Computed values

- CdZn2Te3 (cadmium zinc telluride) in Cmc2_1: DFT (PBEsol) atomic volume 30 Å^3/atom
- Y2BiO2 (yttrium bismuth oxide) in I4/mmm: AM05 calculated electronic band gap 0.0 eV [measured: band gap 0 eV (a metal, no gap)]
- FrK3Br4 (francium potassium bromide) in Cmmm: TM hole eff. mass (directional harmonic avg.) 1.526 m0
- PtNiCuAl3 intermetallic in P3m1, +2.4% uniaxial strain along [1-100]: r2SCAN meta-GGA (remark: doubtful) elastic strain energy 2.428 meV per atom